- KTaS3 [R3m], at 2 GPa: r2SCAN meta-GGA calculated minimum direct energy gap 1.834 eV
- FePtNi6 [Pmm2, #25]: DFT (PBE) lattice parameter along the a axis 4.140 Å, unit cell dimension b 5.117 Å, lattice parameter c 4.411 Å, density 10.72 g cm⁻³, mean nearest-neighbour (NN) spacing 2.511 Å, minimum first-shell distance around Pt 2.557 Å